Simulation summary

At the r2SCAN meta-GGA level, the recoil ejection of GeCl from the surface of (2×1)-reconstructed Si0.5Ge0.5(100) surface with every dimer atom capped by a single Cl (kick 25° from the outward normal at a random open azimuth to the group GeCl as a whole, which has 2 Ge-Ge and 1 Ge-Si bonds to the surface and whose Ge lies 2.05 Å below the highest atom, 1.22 nm² cell at 0 K) (remark: Bader's method divides the host's own bonds unreliably) shows a Bader effective charge of the struck germanium atom before momentum transfer of 0.40 e, a mean Bader charge ⟨q_Ge⟩ of its bonding partners before the recoil of -0.20 e and a mean Bader charge ⟨q_Si⟩ of its bonding partners before the recoil of 0.89 e.